DFT results

At the LAK on r²SCAN geometries level, a Zn atom (bonded to 4 O at 1.90 to 2.08 Å) in InGaZnO₄ in a low-density amorphous state at 5.24 g/cm³ (defect-free, quenched sample 7) (remark: such values missed their lab check; a learned potential made the glass; the sign means little, as η is near 1) shows a ⁶⁷Zn NQCC (C_Q) of -20.3 MHz.